DFT results

Calculations on S(i) migration in monoclinic HfO2 (+2 charge state) with RPA+ on HSE06's orbitals (remark: this method missed its lab check) yield a (1 0 0) in-plane migration barrier of 2.60 eV. Calculations on the point defect La(i) in KLaS2 [R-3m] with HSE06 yield a trap level Et − Ev (-/0) of 3.38 eV and a trap depth Ec − Et (-/0) of 0.11 eV.